{"compound": "Fe3Te3O9(TeO3)", "space_group": "P2_1/c, no. 14", "method": "r²SCAN+U", "average net Bader charge per Fe atom [e]": 1.81, "average net Bader charge per Te atom [e]": 2.40, "average net Bader charge per O atom [e]": -1.25}
{"compound": "CH10BN3", "space_group": "I4_1/amd, no. 141", "method": "r²SCAN+rVV10", "average net Bader charge per C atom [e]": 1.87, "average net Bader charge per H atom [e]": 0.03, "average net Bader charge per B atom [e]": 1.77, "average net Bader charge per N atom [e]": -1.31}
{"compound": "Hg3SnH4", "space_group": "P-1", "method": "DFT (r2SCAN)", "average net Bader charge per Hg atom [e]": -0.08, "average net Bader charge per Sn atom [e]": 0.30, "average net Bader charge per H atom [e]": -0.01}
{"compound": "Pd-Au compound Pd3Au7", "space_group": "C2/m, no. 12", "method": "DFT (r2SCAN)", "average net Bader charge per Pd atom [e]": 0.08, "average net Bader charge per Au atom [e]": -0.03}